Simulation summary

We ran r²SCAN+rVV10 on a gain peak (mostly the rock of CH3 bonded to N) in the infrared difference spectrum (after less before, reacting groups only, field normal to the surface, 20 cm-1 line width) of the step Si-H* + Hf(NEtMe)4 → Si-Hf(NEtMe)3* + HNEtMe on dimerized Si(100) slab (2×1 reconstruction, one terminal H per dimer atom) (slab model with a cell area of 1.2 nm²) (remark: not checked against measurements; this method's intensities are noisy on Si and Ge, and weak ones by twofold or more; the product may have lower forms) and found that its IR intensity increase ΔI per cell, as one line of the same peak height is 9.4 km/mol. When an isolated pair of neutral Cd and Ba atoms (lowest electronic state found, head-on collision, by centre-of-mass energy) is calculated with scalar-relativistic PBE0 (remark: not checked against measurements), the r_min at 1000 eV is 0.734 Å and the r_min at 3000 eV is 0.530 Å. We ran DFT (r2SCAN) on a Ga atom (bonded to 4 O; 2.52 Å from the defect) at interstitial H (charge -1; as a hydroxyl; nearest metals Zn at 2.4 Å, Ga at 2.5 Å, Zn at 2.6 Å, Ga at 2.7 Å and Zn at 2.7 Å) in amorphous InGaZnO_x (In/Ga/Zn molar ratio 1/2/1) (remark: such values missed their lab check; a learned potential made the glass; it may ionize in a larger cell; metals trap two of the electrons, and in HSE06 such forms are almost never as stable as charge +1) and found that its nuclear quadrupole coupling constant C_Q of ⁷¹Ga is 21.0 MHz and its EFG asymmetry parameter η is 0.75. We ran ωB97M-V//ωB97X-D3(BJ) on the gas-phase dissociative electron attachment e⁻ + Ru(CO)4(thf) → Ru(CO)3(thf)⁻ + CO (thf: tetrahydrofuran) (remark: not checked against measurements) and found that its Eth (thermochemical, 0 K) is 0.40 eV. When an anatase cell of 12 TiO2 units with Ga occupying 3 of the Ti sites and 1 of the interstitial sites (lowest-energy configuration found, zero stress, space group P1, axes of the ideal anatase cell with a ≤ b) is calculated with DFT (PBEsol) (remark: the same calculation in r2SCAN+rVV10 missed its lab check), the soft-mode frequency along the a axis is 75 cm⁻¹, the frequency of the b-polarised soft phonon is 245 cm⁻¹, the soft-mode frequency (E ∥ c) is 386 cm⁻¹, the soft-mode fraction of the ionic dielectric constant along a is 0.34, the fractional soft-mode contribution to ε_ion along b is 0.23 and the Δε_soft/ε_ion along c is 0.10. When gaseous RhCp(thf)⁺ (cation of: (cyclopentadienyl)(tetrahydrofuran)rhodium) is calculated with ωB97M-V//ωB97X-D3(BJ), the multiplicity of the most stable spin state is 2. When tetrakis(dimethylamido)hafnium adsorbed on a full inhibitor layer of 2,2,6,6-tetramethyl-3,5-heptanedione (enol) (bound by Hthd → C11H19O2* + ½ H2; 1.3 per nm²) on clean (111) facet of Cu (1.48 nm² periodic slab model) is calculated with transition-state theory on rev-vdW-DF2//r²SCAN+rVV10 (remark: not checked against measurements; the inhibitors move aside, over an unknown barrier; with estimated vibrations), the Arrhenius activation energy Ea,des for desorption of the intact molecule, T = 250 °C is 0.71 eV, the log10(k_des/s⁻¹) for molecular desorption at 150 °C is 10.6 and the log10(k_des/s⁻¹) for molecular desorption at 250 °C is 12.2. When Fe_Al in alpha-aluminum oxide (total spin moment of 3 μB in the +2 charge state and 2 μB in the +1 charge state) is calculated with HISS (remark: such values missed their lab check), the full width at half maximum of the emission band at 0 K for electron capture at charge +2 is 0.69 eV. When a surface Ge atom (bonded to H and 2 Ge, and to C of the adsorbate; 0.1 Å above the adsorbate-free surface's top heavy atom) beside reacted CO (inserted into a surface Ge-Si bond) on Si0.5Ge0.5(100)-(2×1), with one H on each dimer atom (coverage 0.82 per nm²) is calculated with r²SCAN on r²SCAN+rVV10 geometries (remark: one random arrangement of the alloy; other products may be lower), the ground-state QTAIM charge of Ge is 0.58 e and the final-state Bader charge of Ge, including the core-hole charge is 0.31 e. We ran ωB97M-V//ωB97X-D3(BJ) on the gas-phase ion-pair formation e⁻ + SnCl3(NMe2) → SnCl3⁻ + NMe2⁺ + e⁻ (remark: not checked against measurements; a ground state's spin is unsure; the ion is taken intact, though it has a lower isomer) and found that its Eth (thermochemical, 0 K) is 7.21 eV. We ran HSE06 on r²SCAN geometries on an O atom (bonded to 2 In and 2 Zn at 2.00 to 2.35 Å) in amorphous InGaZnO4 of low density (5.24 g/cm³) (defect-free, quenched sample 7) (remark: such values missed their lab check; a learned potential made the glass; the sign means little, as η is near 1) and found that its C_Q(¹⁷O) is -1.69 MHz. When the third intermediate in the aqueous cleavage of the Ta-O bond of TaO(OH)2-OTaO(OH)2 (a cluster model of Ta2O5) by HF2⁻ with NH4⁺ (3 further explicit waters, etchant at 1 mol/L, its parts already together, a path on which the metal first binds the new group; at this point: with the bond whole and a new group other than water on the metal) is calculated with ωB97M-V/SMD//B3LYP-D4, the Wiberg bond index of the Ta–O bond to the leaving group is 0.26, the IAO-derived charge of the tantalum center is 1.97 e and the leaving-oxygen IAO charge is -0.85 e. When the aqueous oxidation of the Si-H bond of Si-H on the dimer of a nine-atom cage cut from Si(100) and capped with H (a cluster model of silicon) by HO2⁻ (with 3 extra water molecules treated explicitly, 1 mol L⁻¹ etchant, oxidation via a multistep mechanism) is calculated with ωB97M-V/SMD//B3LYP-D4 (remark: this method missed its lab check; probably too high, as this functional overestimates saddles with a long O-O bond), the free energy of activation ΔG_act (25 °C, max. rise from reactants or any prior minimum) is 88.0 kJ/mol, the log10 of the pseudo-first-order Eyring rate constant per bond in s⁻¹ at 25 °C and 1 mol/L etchant is -2.6 and the log10 of the bimolecular Eyring rate constant per bond (L mol⁻¹ s⁻¹, 25 °C, dilute limit) is -2.6. When the reaction O-H* + MoO2(acac)2 → O-MoO(OH)(acac)2* (MoO2(acac)2 = bis(acetylacetonato)dioxomolybdenum) on amorphous WO3 with 4.1 OH/nm² (model of the native oxide on W) (1.46 nm² supercell, gas pressure 10 Pa) is calculated with transition-state theory on optB88-vdW//r²SCAN+rVV10 (remark: r2SCAN+rVV10 missed its lab check on sticking probabilities; a lower path may exist; one patch of a glass that a learned potential made; with estimated vibrations), the log10 of the first-order rate constant for reaction of the adsorbed species, in s⁻¹, at 250 °C is 3.0. When aqueous-phase B–O cleavage of the borosilicate glass model B(OH)F–OSi(OH)3 by the HF/H3O⁺ combination (extra explicit H2O: 3, etchant: 1 mol/L, preassociated, mechanism: associative) is calculated with PBE0-D3(BJ)/SMD//B3LYP-D4 (remark: this method missed its lab check; no saddle was found, so a constrained structure stands in for it), the G_rel of the 3rd TS (B-O bond-breaking step, T = 25 °C, zero at isolated reactants) is 32.5 kJ/mol. When Ca-doped layered hexagonal ZnO (8.33% of cation sites, layers held flat) (σ = 0, single SQS configuration, Zn44Ca4O48) is calculated with HSE06 on r²SCAN+rVV10 geometries (remark: this method missed its lab check), the theoretical bandgap (counting any defect levels) is 2.83 eV.